Formula	Symmetry	Case	experiment	Method	Remark	Surface energy [J/m2]
LuPa3N4	Cmmm	(021) surface	-	r2SCAN meta-GGA	-	1.68
orthorhombic ordered Cs0.5Rb0.5F (110)	Pnma, orthorhombic	-	-	r2SCAN meta-GGA	-	0.26
hexagonal ordered CaSe0.5S0.5 (21-30)	P63/mmc, hexagonal	-	-	r²SCAN+rVV10	-	0.92
hexagonal aluminium oxide (10-14)	P63/mmc, hexagonal	-	Al2O3 (phase not stated): mean surface energy 0.905 J/m² (polycrystal)	r2SCAN meta-GGA	-	1.47
Zr4NbSi4	Pnma	(021) surface	-	r2SCAN meta-GGA	-	2.07
orthorhombic CuAu2TaTe4 (010)	I222, orthorhombic	-	-	r²SCAN+rVV10	-	0.18
chalcopyrite LISe (110)	I-42d, tetragonal	-	-	r2SCAN meta-GGA	-	0.46
VS2	I-4m2	(111) surface	-	r2SCAN meta-GGA	perhaps lowered by a distortion	0.26